Calculated properties

- Hf2ON2 [P1, #1], interstitial fluorine: the study of a defect (r2SCAN, against HSE06's band edges) defect formation energy for a midgap Fermi level, minimized over the allowed atomic chemical potentials 0.98 eV, interstitial formation energy at mid-gap (elemental reference) -3.53 eV
- (101)-oriented Sm2Ir2Ge surface [Immm, #71]: r2SCAN E_vac − EF 3.0 eV
- (0001)-oriented SiAs2Te4 surface [R-3m, #166]: r2SCAN+rVV10 γ_surf 0.2 J/m²
- NaAg7Cd16Al8S32 [I-42m, #121]: r2SCANh computed Eg^SOC 2.48 eV, crystallographic density Dx 4.25 g cm⁻³, signed distance to the hull of all other phases (positive above) 2 meV/atom
- (10-11)-oriented Hf4AlC2N surface [P63mc, #186]: r2SCAN γ_surf 2.1 J/m²
- LuMoO4 [C2/c, #15]: HSE06 computed direct gap Eg^dir 1.56 eV
- Mn2Pd7Sn3 [P-3m1], (01-12) surface: r2SCAN E_vac − EF 4.2 eV
- GdNi2Zn3 [P6/mmm], (21-31) surface: r2SCAN E_vac − EF 3.9 eV